When tantalum heminitride (P-3m1) (no grain boundaries, completely diffuse surface scattering, orientation average) is calculated with r2SCAN + spin-orbit coupling + a Boltzmann size-effect model (remark: not checked against measurements; its bulk resistivity comes from a calculation that missed its lab check), the square-wire resistivity at 295 K (5 nm wide) is 42.4 μΩ cm, the square-wire resistivity at 295 K (10 nm wide) is 31.2 μΩ cm, the square-wire resistivity at 295 K (20 nm wide) is 25.7 μΩ cm and the square-wire resistivity at 295 K (50 nm wide) is 22.6 μΩ cm.
We ran PBEsol + a Boltzmann size-effect model on B2 nickel monoaluminide (Pm-3m) (no grain boundaries, completely diffuse surface scattering, orientation average) (remark: not checked against measurements; its bulk resistivity comes from a calculation that missed its lab check) and found that its square-wire resistivity at 295 K (5 nm wide) is 20.9 μΩ cm, its square-wire resistivity at 295 K (10 nm wide) is 13.4 μΩ cm, its square-wire resistivity at 295 K (20 nm wide) is 9.47 μΩ cm and its square-wire resistivity at 295 K (50 nm wide) is 6.98 μΩ cm.
When intermetallic Ca2MgPd2 (Immm) ((101)-oriented single crystal, current direction [11-1], completely diffuse boundary scattering at the surfaces) is calculated with r2SCAN + a Boltzmann size-effect model (remark: not checked against measurements; its bulk resistivity comes from a calculation that missed its lab check), the square-wire resistivity at 295 K (5 nm wide) is 42.4 μΩ cm, the square-wire resistivity at 295 K (10 nm wide) is 25.1 μΩ cm and the square-wire resistivity at 295 K (20 nm wide) is 16.3 μΩ cm.
When Ti2SnC MAX phase (P63/mmc) ((10-10) top surface, current in that plane and perpendicular to [-12-10], single crystal with fully diffuse surfaces) is calculated with r2SCAN + a Boltzmann size-effect model (remark: not checked against measurements; its bulk resistivity comes from a calculation that missed its lab check), the square-wire resistivity at 295 K (5 nm wide) is 52.8 μΩ cm, the square-wire resistivity at 295 K (10 nm wide) is 41.8 μΩ cm and the square-wire resistivity at 295 K (20 nm wide) is 35.2 μΩ cm.
We ran r2SCAN + a Boltzmann size-effect model on SrAg5 (P6/mmm) ((11-20) top surface, current in that plane and perpendicular to [0001], single crystal with fully diffuse surfaces) (remark: not checked against measurements; its bulk resistivity comes from a calculation that missed its lab check) and found that its square-wire resistivity at 295 K (5 nm wide) is 41.2 μΩ cm, its square-wire resistivity at 295 K (10 nm wide) is 25.8 μΩ cm and its square-wire resistivity at 295 K (20 nm wide) is 17.7 μΩ cm.
When LuGe2 (Cmcm) ((100) top surface, current along [001], single crystal with fully diffuse surfaces) is calculated with r2SCAN + a Boltzmann size-effect model (remark: not checked against measurements; its bulk resistivity comes from a calculation that missed its lab check), the square-wire resistivity at 295 K (5 nm wide) is 33.3 μΩ cm, the square-wire resistivity at 295 K (10 nm wide) is 24.4 μΩ cm and the square-wire resistivity at 295 K (20 nm wide) is 20.1 μΩ cm.
When V3B4 (vanadium boride) (Immm) ((110)-oriented single crystal, current direction [1-10], completely diffuse boundary scattering at the surfaces) is calculated with r2SCAN + a Boltzmann size-effect model (remark: not checked against measurements; its bulk resistivity comes from a calculation that missed its lab check), the square-wire resistivity at 295 K (5 nm wide) is 24.7 μΩ cm, the square-wire resistivity at 295 K (10 nm wide) is 17.2 μΩ cm and the square-wire resistivity at 295 K (20 nm wide) is 13.4 μΩ cm.
We ran r2SCAN + a Boltzmann size-effect model on LuSi (Cmcm) ((101) top surface, current in that plane and perpendicular to [10-1], single crystal with fully diffuse surfaces) (remark: not checked against measurements; its bulk resistivity comes from a calculation that missed its lab check) and found that its square-wire resistivity at 295 K (5 nm wide) is 117 μΩ cm, its square-wire resistivity at 295 K (10 nm wide) is 72.1 μΩ cm and its square-wire resistivity at 295 K (20 nm wide) is 50.3 μΩ cm.
We ran RPBE + a Boltzmann size-effect model on LaPd2Si2 (I4/mmm) (averaged over orientations, single crystal with fully diffuse surfaces) (remark: not checked against measurements; its bulk resistivity comes from a calculation that missed its lab check) and found that its square-wire resistivity at 295 K (5 nm wide) is 49.3 μΩ cm, its square-wire resistivity at 295 K (10 nm wide) is 35.3 μΩ cm, its square-wire resistivity at 295 K (20 nm wide) is 28.2 μΩ cm and its square-wire resistivity at 295 K (50 nm wide) is 24.1 μΩ cm.
We ran r2SCAN + a Boltzmann size-effect model on B2 BeCu (no grain boundaries, completely diffuse surface scattering, orientation average) (remark: not checked against measurements; its bulk resistivity comes from a calculation that missed its lab check) and found that its square-wire resistivity at 295 K (5 nm wide) is 16.4 μΩ cm, its square-wire resistivity at 295 K (10 nm wide) is 10.1 μΩ cm, its square-wire resistivity at 295 K (20 nm wide) is 6.85 μΩ cm and its square-wire resistivity at 295 K (50 nm wide) is 4.96 μΩ cm.
When V2AlC MAX phase (P63/mmc) ((10-10) top surface, current in that plane and perpendicular to [-12-10], single crystal with fully diffuse surfaces) is calculated with r2SCAN + a Boltzmann size-effect model (remark: not checked against measurements; its bulk resistivity comes from a calculation that missed its lab check), the square-wire resistivity at 295 K (5 nm wide) is 134 μΩ cm, the square-wire resistivity at 295 K (10 nm wide) is 96.7 μΩ cm and the square-wire resistivity at 295 K (20 nm wide) is 78.1 μΩ cm.
When Heusler AlHfCu2 ((001)-oriented single crystal, current direction [110], completely diffuse boundary scattering at the surfaces) is calculated with r2SCAN + a Boltzmann size-effect model (remark: not checked against measurements; its bulk resistivity comes from a calculation that missed its lab check), the square-wire resistivity at 295 K (5 nm wide) is 39.0 μΩ cm, the square-wire resistivity at 295 K (10 nm wide) is 25.1 μΩ cm and the square-wire resistivity at 295 K (20 nm wide) is 18.5 μΩ cm.